Computed values

Calculations on B at a substitutional site adjacent to a lattice vacancy in Si (charge 0, spin 1/2, about Cs symmetry, nucleus: Si with 4 Si at 2.34 to 2.38 Å, 5.94 Å from the atom with the most spin, mean of 2 alike) with r2SCAN on HSE06 geometries yield a net spin on the atom (in its Voronoi cell) of 0.026 electrons.